First-principles data

Within r2SCAN on HSE06 geometries, iridium at the aluminum position in AlN (charge -2, spin 1, about C3v symmetry, nucleus: Al with 4 N at 1.82 to 1.91 Å, 3.48 Å from the atom with the most spin, mean of 3 alike) is found to have an e²qQ/h of ²⁷Al of -5.45 MHz and an atomic spin population (Voronoi partitioning) of 0.004 electrons.